RPBE ΔSCF on r2SCAN+rVV10 geometries run on bare Pt(111), surface Pt atom (bonded to 9 Pt, and to Si of the adsorbate; 0.2 Å above the adsorbate-free surface's top heavy atom) beside the adsorbed product of the step SiH2Cl2 → SiH2Cl* + Cl*, coverage 0.94 per nm² (remark: its lab check passed, but had no case like this; the program warned about the relaxation's electronic state; the product may have lower forms) finished: BE(Pt 4f7/2) relative to the Fermi edge with single-line experimental calibration = 71.64 eV, Pt 4f7/2 core-level shift with respect to the substrate line = 0.58 eV